Computed values

(102)-oriented monoclinic In6Se7 surface in No. 11 / r2SCAN+rVV10 / surface energy σ: 0.43 J/m²
PdAg3 in I4/mmm, (100) surface / r²SCAN / surface energy σ: 1.18 J/m²
SrHfTeO6 in P312, (2-1-12) surface / r²SCAN / surface energy σ: 1.04 J/m²
Zn2(NH2)F3 in P21, (010) surface / r²SCAN / surface energy σ: 0.38 J/m²
(10-17)-oriented rhombohedral Al3Ni4Si5 surface in No. 160, no spin / r²SCAN / surface energy σ: 1.73 J/m²
(100)-oriented monoclinic BNa3O4 surface in No. 14 / r²SCAN / surface energy σ: 0.52 J/m²
(100)-oriented gamma-Br3CsSn surface / r2SCAN+rVV10 / surface energy σ: 0.15 J/m²
(114)-oriented tetragonal Os10Sc5Ta3Zr2 surface in No. 139 / r²SCAN / surface energy σ: 3.10 J/m²
(001)-oriented tetragonal HfOSe surface in No. 129 / r2SCAN+rVV10 / surface energy σ: 0.27 J/m²
(110)-oriented orthorhombic BeO2Zn surface in No. 26 / r²SCAN / surface energy σ: 1.04 J/m²
(100)-oriented orthorhombic CaLaN3 surface in No. 63 / r²SCAN / surface energy σ: 0.61 J/m²
(001)-oriented tetragonal O5Ta2 surface in No. 141 / r²SCAN / surface energy σ: 0.89 J/m²